Simulation summary

1. monoclinic Ag2 Cd1 Ge1 Se3 Te1 (#8), -0.8% biaxial strain in the (010) plane: vdW-DF2 energy relative to the unstrained cell 0.708 meV/atom, mean in-plane stress, positive in tension -0.438 GPa
2. tetragonal Ag2 In1 S4 Sc1 (#82), +3.6% shear strain between [001] and [100]: DFT (r2SCAN) energy relative to the unstrained cell 1.571 meV/atom, shear stress 0.577 GPa